First-principles data

BaCaF4 (space group P4/mmm) (+2% biaxial strain in the (001) plane) was studied in GGA-PBE, where its strain energy equals 4.234 meV/atom and its average in-plane stress (tensile positive) equals 2.166 GPa. Within r²SCAN, MgGaAlSe4 (space group I-4) (at 4 GPa) is found to have a low-frequency dielectric constant of 8.